- Fe₄PbSr₆O₁₀Br₄Cl₂ [P4̄m2]: r2SCAN+U bulk modulus 46 GPa
- InIrSc₂ [Fm3̄m]: r2SCAN+rVV10 bulk modulus 125 GPa